Calculated properties

We ran r2SCAN+rVV10 on Gd2BrCl3 (space group P3m1) and found that its theoretical least direct gap is 1.40 eV.